formula; symmetry; theory; band gap of a free layer in HSE06 [eV]
romarchite (SnO); -; the single-layer tool (HSE06, on r²SCAN+rVV10's structure); 3.99
ordered GaSe0.5S0.5; P-3m1; HSE06; 3.14